the aqueous cleavage of the Si-Si bond of SiH2(SiH3)-SiH3 (a cluster model of silicon) by water (helped by F⁻), 3 further explicit waters, etchant at 1 mol/L, direct path with no adduct by PBE0-D3(BJ)/SMD//B3LYP-D4 (remark: this method missed its lab check; rough, as its top isn't a saddle) → Gibbs energy barrier at 25 °C (largest rise from the reactants or any minimum reached first) 114.4 kJ/mol, log10 of the Eyring rate per bond in s⁻¹ (25 °C, 1 mol/L of etchant) -7.3
amorphous InGaZnO4 quenched at 3 K/ps, Zn atom (neighbours O at 1.94, 1.96, 2.11, 2.18 and 2.39 Å; nearest metal Ga at 2.87 Å; 2.77 Å from the defect) at interstitial H (charge 0; as H on metal; nearest metals Zn at 1.8 Å, Zn at 1.9 Å, Ga at 2.5 Å, Zn at 2.8 Å and Ga at 3.2 Å) by HSE06 on r2SCAN geometries (remark: a learned potential made the glass; the structure isn't a minimum in HSE06; the isotropic part lacks core polarization; this form is never the stable one in HSE06) → isotropic ⁶⁷Zn hyperfine coupling -8.8 MHz, principal ⁶⁷Zn hyperfine value (smallest in size) -8.6 MHz, principal ⁶⁷Zn hyperfine value (middle in size) -8.7 MHz, principal ⁶⁷Zn hyperfine value (largest in size) -9.0 MHz
wurtzite GaN with Y on 16.7% of the cation sites, (0001) film at +1% biaxial strain, one quasi-random Ga40Y8N48 cell by r2SCAN+rVV10 → density 5.821 g/cm³, effective polar phonon frequency (perpendicular to c) 506 cm-1, effective polar phonon frequency (along c) 448 cm-1
cubic CuPt7 in Fm-3m, (111) top surface, current along [10-1], single crystal with fully diffuse surfaces by r2SCAN + a Boltzmann size-effect model (remark: not checked against measurements; its bulk resistivity comes from a calculation that missed its lab check) → square-wire resistivity at 295 K (5 nm wide) 17.7 μΩ cm, square-wire resistivity at 295 K (10 nm wide) 14.0 μΩ cm, square-wire resistivity at 295 K (20 nm wide) 11.9 μΩ cm